Computed values

formula  symmetry  theory  result
MnCr2Te2Se2  R3m  r²SCAN  density 5.57 g/cm³; energy above competing phases 20 meV/atom; cohesive energy 3.51 eV/atom
NpF₄  C2/m  r²SCAN  volume 15 Å³/atom
Al2Nb6O11  P-3m1  GGA-PBE  net magnetic moment 0.0 μB/atom
VSb₂  Pnnm  r²SCAN  density 6.79 g/cm³; energy above competing phases 47 meV/atom; cohesive energy 3.39 eV/atom; states at Fermi level 0.74 per eV per atom